DFT results

We ran rev-vdW-DF2 on CH3CH(CH3)CH3 on the (10-11) surface of ruthenium (remark: this method missed its lab check) and found that its chemisorption or physisorption energy (negative if bound) is -0.56 eV and its E_form using CH4 gas and H2 gas as references is 1.33 eV. When C2H4 adsorbed on Co/Si-terminated CoSi(100) is calculated with RPBE//rev-vdW-DF2 (remark: the same calculation in rev-vdW-DF2 missed its lab check), the chemisorption or physisorption energy (negative if bound) is -0.69 eV and the E_form using CH4 gas and H2 gas as references is 1.73 eV. When O2 adsorbed on Rh(111) precovered with 6.0 CO per nm² (1.01 nm² cell) is calculated with r2SCAN+rVV10//rev-vdW-DF2 (remark: the same calculation in rev-vdW-DF2 missed its lab check on clean surfaces; the slab's lower magnetic state isn't used), the chemisorption or physisorption energy (negative if bound) is -1.50 eV. We ran ωB97M-V//r2SCAN+rVV10 on H2O adsorbed on bare rutile TiO2(110) (coverage 0.87 per nm², intact) (remark: depends on the slab's thickness) and found that its E_slab+ads − E_slab − E_ads,free is -1.11 eV. When SiH3(NEt2) adsorbed on fluorinated monoclinic HfO2(-111), with 18.3 F per nm² (coverage 0.76 per nm², intact) is calculated with HSE06-D3//r2SCAN+rVV10 (remark: not checked against measurements; the surface is metastable, as it has a lower form; a bond of the surface opens), the E_slab+ads − E_slab − E_ads,free is -0.99 eV. When Mo(CO)6 adsorbed on bare TiSi2(001), Strukturbericht type C54 (adsorbed as the whole molecule, 0.64 per square nanometre) is calculated with rev-vdW-DF2 (remark: not checked against measurements; may include a relaxation of the slab itself; the thin slab distorts; the surface is metastable, as it has a lower form; at best metastable, as a reacted form is lower in r2SCAN+rVV10), the E_slab+ads − E_slab − E_ads,free is -3.06 eV. When BH3 on the fully Si–H terminated Si(111) surface (adsorbed as the whole molecule, 0.87 per square nanometre) is calculated with HSE06-D3//r2SCAN+rVV10 (remark: not checked against measurements; counts from the monomer, though the vapour can be largely dimers), the E_slab+ads − E_slab − E_ads,free is -0.89 eV. We ran HSE06-D3//r2SCAN+rVV10 on CH3F adsorbed on amorphous SiO2 with 4.1 OH per nm² (coverage 0.69 per nm², intact) (remark: the same calculation in r2SCAN+rVV10 missed its lab check; one small patch, and a learned potential made the glass; the surface is metastable, as it has a lower form) and found that its E_slab+ads − E_slab − E_ads,free is -0.52 eV.